Q: What does PBEsol ΔSCF on r2SCAN+rVV10 geometries give for a surface W atom (bonded to 10 W, and to N of the adsorbate; level with the adsorbate-free surface's top heavy atom; one of 4 alike) beside adsorbed atomic N on uncovered (110) face of tungsten (coverage 0.88 × 10¹⁴ cm⁻²) (remark: its lab check passed, but had no case like this)?
A: The W 4f7/2 core-level binding energy (CLBE, Fermi-level reference, aligned to one measured peak) is 31.39 eV and the W 4f7/2 binding energy shift relative to the substrate peak is 0.00 eV.